C11H19NO (space group P-1) by r²SCAN+rVV10 => formation energy from the elements -0.20 eV atom⁻¹
Cs3Sr2Te6U (space group C2/m) by r²SCAN+rVV10 => formation energy from the elements -1.48 eV atom⁻¹
As2MgNiO7 (space group P2_1/c) by r²SCAN+U => formation energy from the elements -1.77 eV atom⁻¹
GdHOSe (space group P2_1/m) by r2SCAN meta-GGA => formation energy from the elements -2.14 eV atom⁻¹
MnPdTe4 (space group C2/m) by r²SCAN+rVV10 => formation energy from the elements -0.35 eV atom⁻¹
In3La3Zn8 (space group Immm) by r2SCAN meta-GGA => formation energy from the elements -0.42 eV atom⁻¹
CuGe2LaPd (space group P4/nmm) by r2SCAN meta-GGA => formation energy from the elements -0.72 eV atom⁻¹
Ba4P2O (space group I4/mmm) by r²SCAN+rVV10 => formation energy from the elements -1.71 eV atom⁻¹
MnBe12 (space group I4/mmm) by r2SCAN meta-GGA => formation energy from the elements -0.05 eV atom⁻¹
BF3 (space group P21/c) by r²SCAN+rVV10 => formation energy from the elements -3.02 eV atom⁻¹
CoGaV (space group P6_3/mmc) by r2SCAN meta-GGA => formation energy from the elements -0.20 eV atom⁻¹
Ba2CaLa (space group P4mm) by r2SCAN meta-GGA => formation energy from the elements 0.08 eV atom⁻¹